DFT results

solid phase of Er(iPr-guan)3, molecular solid, P-1, 2 f.u. per primitive cell by rev-vdW-DF2 (remark: this method missed its lab check on differences between like compounds; melting and decomposition are ignored; this method overstates metal-organics' vapor pressures, on average over tenfold; this functional's sublimation energies depend on the pseudopotentials) -> common logarithm of the equilibrium vapor pressure in Pa at 25 °C -7.4, common logarithm of the equilibrium vapor pressure in Pa at 150 °C 0.2, common logarithm of the equilibrium vapor pressure in Pa at 200 °C 2.1, common logarithm of the equilibrium vapor pressure in Pa at 250 °C 3.6, sublimation temperature at 1 Torr vapor pressure 475 K
the reaction SiH2Cl2* → SiH2Cl* + Cl* on Si-terminated C54-TiSi2(111) precovered with 5.9 I per nm², 1.36 nm² cell by RPBE//rev-vdW-DF2 (remark: not checked against measurements; the surface itself rearranges; the layer rearranges into a lower form than its reference; the layer has a lower arrangement that the search missed) -> ΔE of reaction with adsorbates at infinite separation 1.15 eV